Simulation summary

CuNiRhF$_{6}$ [P4$_{2}$nm]; r2SCAN+U; magnitude of e²qQ/h at the Ni site 10.4 MHz; highest zero-field quadrupole resonance frequency of the Ni nuclei 5.18 MHz; principal component of the electric field gradient at the rhodium site -3.91 ×10²¹ V/m²; EFG asymmetry parameter η at the Rh site 0.25
CsAg2Br2Cl [Cmcm]; r2SCAN+rVV10; magnitude of e²qQ/h at the Cl site 8.74 MHz; highest zero-field quadrupole resonance frequency of the Cl nuclei 4.52 MHz
SrCo4Si6 [I-42m]; r2SCAN meta-GGA; magnitude of e²qQ/h at the Co site 40.7 MHz; highest zero-field quadrupole resonance frequency of the Co nuclei 7.91 MHz
Cs$_{2}$KLaF$_{6}$ [P2$_{1}$/c]; r2SCAN meta-GGA; magnitude of e²qQ/h at the K site 0.454 MHz; highest zero-field quadrupole resonance frequency of the K nuclei 0.240 MHz; principal component of the electric field gradient at the lanthanum site 1.97 ×10²¹ V/m²; EFG asymmetry parameter η at the La site 0.56; magnitude of e²qQ/h at the La site 9.79 MHz; highest zero-field quadrupole resonance frequency of the La nuclei 2.03 MHz
MgAlGe [Pnma]; r2SCAN meta-GGA; magnitude of e²qQ/h at the Al site 1.74 MHz; highest zero-field quadrupole resonance frequency of the Al nuclei 0.523 MHz; principal component of the electric field gradient at the germanium site 3.98 ×10²¹ V/m²; EFG asymmetry parameter η at the Ge site 0.36; magnitude of e²qQ/h at the Ge site 18.9 MHz; highest zero-field quadrupole resonance frequency of the Ge nuclei 3.11 MHz
BaZr$_{2}$F$_{10}$ [C2/c]; r2SCAN meta-GGA; magnitude of e²qQ/h at the Zr site 21.1 MHz; highest zero-field quadrupole resonance frequency of the Zr nuclei 5.84 MHz
K$_{3}$TaF$_{8}$ [P6$_{3}$mc]; r2SCAN meta-GGA; magnitude of e²qQ/h at the Ta site 903 MHz; highest zero-field quadrupole resonance frequency of the Ta nuclei 193 MHz
LaTaRh$_{2}$Sb$_{2}$ [Pmn2$_{1}$]; r2SCAN meta-GGA; magnitude of e²qQ/h at the Ta site 292 MHz; highest zero-field quadrupole resonance frequency of the Ta nuclei 59.7 MHz
TiCuAu$_{2}$ [Pmmn]; r2SCAN meta-GGA; magnitude of e²qQ/h at the Cu site 5.73 MHz; highest zero-field quadrupole resonance frequency of the Cu nuclei 3.02 MHz
RuPtGa$_{2}$ [P4/mmm]; r2SCAN meta-GGA; magnitude of e²qQ/h at the Ga site 13.3 MHz; highest zero-field quadrupole resonance frequency of the Ga nuclei 6.73 MHz
LaTa$_{2}$Fe$_{9}$ [R$\bar{3}$m]; r2SCAN meta-GGA; magnitude of e²qQ/h at the Ta site 330 MHz; highest zero-field quadrupole resonance frequency of the Ta nuclei 70.7 MHz
MgNiSi$_{2}$ [P2$_{1}$/m]; r2SCAN meta-GGA; magnitude of e²qQ/h at the Ni site 15.3 MHz; highest zero-field quadrupole resonance frequency of the Ni nuclei 7.75 MHz
Ba$_{2}$CuMn$_{2}$F$_{14}$ [C2/c]; r2SCAN+U; magnitude of e²qQ/h at the Cu site 87.3 MHz; highest zero-field quadrupole resonance frequency of the Cu nuclei 47.2 MHz; principal component of the electric field gradient at the manganese site 3.08 ×10²¹ V/m²; EFG asymmetry parameter η at the Mn site 0.30; magnitude of e²qQ/h at the Mn site 24.6 MHz; highest zero-field quadrupole resonance frequency of the Mn nuclei 7.24 MHz
Ca$_{6}$ZnAl [I4/mmm]; r2SCAN meta-GGA; magnitude of e²qQ/h at the Al site 1.14 MHz; highest zero-field quadrupole resonance frequency of the Al nuclei 0.343 MHz
Sc$_{3}$GaO [Cmcm]; r2SCAN meta-GGA; magnitude of e²qQ/h at the O site 0.773 MHz; highest zero-field quadrupole resonance frequency of the O nuclei 0.231 MHz
Sc$_{2}$Ru$_{3}$Ga$_{2}$ [C2/m]; r2SCAN meta-GGA; magnitude of e²qQ/h at the Ga site 15.9 MHz; highest zero-field quadrupole resonance frequency of the Ga nuclei 7.98 MHz
NbIr3Ga2 [P4/mmm]; r2SCAN meta-GGA; magnitude of e²qQ/h at the Ga site 5.28 MHz; highest zero-field quadrupole resonance frequency of the Ga nuclei 2.64 MHz
Sc$_{3}$MnIn$_{3}$Ge$_{2}$ [P$\bar{6}$2m]; r2SCAN meta-GGA; magnitude of e²qQ/h at the Mn site 12.8 MHz; highest zero-field quadrupole resonance frequency of the Mn nuclei 3.85 MHz; principal component of the electric field gradient at the indium site -10.2 ×10²¹ V/m²; EFG asymmetry parameter η at the In site 0.41; magnitude of e²qQ/h at the In site 191 MHz; highest zero-field quadrupole resonance frequency of the In nuclei 31.4 MHz
Ti$_{5}$In$_{2}$Sb [I4/mmm]; r2SCAN meta-GGA; magnitude of e²qQ/h at the Sb site 14.1 MHz; highest zero-field quadrupole resonance frequency of the Sb nuclei 4.24 MHz
SrMg$_{9}$Ga$_{2}$ [I4$_{1}$/amd]; r2SCAN meta-GGA; magnitude of e²qQ/h at the Ga site 12.8 MHz; highest zero-field quadrupole resonance frequency of the Ga nuclei 7.16 MHz
Li2GaAlSi2O8·2H2O [P21, monoclinic]; r2SCAN meta-GGA; magnitude of e²qQ/h at the Al site 2.55 MHz; highest zero-field quadrupole resonance frequency of the Al nuclei 0.746 MHz
Ba$_{2}$Au$_{4}$InSi$_{3}$ [P$\bar{4}$m2]; r2SCAN meta-GGA; magnitude of e²qQ/h at the In site 158 MHz; highest zero-field quadrupole resonance frequency of the In nuclei 26.3 MHz
SrGa$_{2}$Ge$_{2}$ [P$\bar{3}$m1]; r2SCAN meta-GGA; magnitude of e²qQ/h at the Ga site 11.2 MHz; highest zero-field quadrupole resonance frequency of the Ga nuclei 5.61 MHz; principal component of the electric field gradient at the germanium site -2.99 ×10²¹ V/m²; EFG asymmetry parameter η at the Ge site 0.00; magnitude of e²qQ/h at the Ge site 14.2 MHz; highest zero-field quadrupole resonance frequency of the Ge nuclei 2.36 MHz
TiNbAuAl [Pmmm]; r2SCAN meta-GGA; magnitude of e²qQ/h at the Nb site 28.1 MHz; highest zero-field quadrupole resonance frequency of the Nb nuclei 4.45 MHz; principal component of the electric field gradient at the aluminum site -2.58 ×10²¹ V/m²; EFG asymmetry parameter η at the Al site 0.33; magnitude of e²qQ/h at the Al site 9.14 MHz; highest zero-field quadrupole resonance frequency of the Al nuclei 2.69 MHz
Cs(NH$_{3}$)OH [C2/m]; r2SCAN+rVV10; magnitude of e²qQ/h at the O site 8.32 MHz; highest zero-field quadrupole resonance frequency of the O nuclei 2.49 MHz; principal component of the electric field gradient at the nitrogen site -6.80 ×10²¹ V/m²; EFG asymmetry parameter η at the N site 0.04; magnitude of e²qQ/h at the N site 3.36 MHz; highest zero-field quadrupole resonance frequency of the N nuclei 2.55 MHz
NaNbS6 [Cc]; r2SCAN meta-GGA; magnitude of e²qQ/h at the Nb site 26.4 MHz; highest zero-field quadrupole resonance frequency of the Nb nuclei 4.19 MHz
Ba$_{3}$In$_{2}$Al$_{2}$ [C2/m]; r2SCAN meta-GGA; magnitude of e²qQ/h at the Al site 5.44 MHz; highest zero-field quadrupole resonance frequency of the Al nuclei 1.54 MHz
K$_{2}$Cu$_{2}$PuSe$_{4}$ [C2/m]; r2SCAN+rVV10; magnitude of e²qQ/h at the Cu site 4.79 MHz; highest zero-field quadrupole resonance frequency of the Cu nuclei 2.66 MHz
CaCoRhB$_{2}$ [I$\bar{4}$m2]; r2SCAN meta-GGA; magnitude of e²qQ/h at the Co site 16.1 MHz; highest zero-field quadrupole resonance frequency of the Co nuclei 3.45 MHz; principal component of the electric field gradient at the rhodium site 11.1 ×10²¹ V/m²; EFG asymmetry parameter η at the Rh site 0.00; principal component of the electric field gradient at the boron site 1.18 ×10²¹ V/m²; EFG asymmetry parameter η at the B site 0.04
Mg$_{2}$Ir$_{3}$Ge$_{2}$ [R$\bar{3}$m]; r2SCAN meta-GGA; magnitude of e²qQ/h at the Ge site 45.6 MHz; highest zero-field quadrupole resonance frequency of the Ge nuclei 7.60 MHz
KLiPu$_{2}$Te$_{4}$ [Cmcm]; r2SCAN+rVV10; magnitude of e²qQ/h at the Li site 0.044 MHz; highest zero-field quadrupole resonance frequency of the Li nuclei 0.024 MHz
La$_{4}$ThP$_{5}$ [I4/m]; r2SCAN+rVV10; magnitude of e²qQ/h at the Th site 733 MHz; highest zero-field quadrupole resonance frequency of the Th nuclei 220 MHz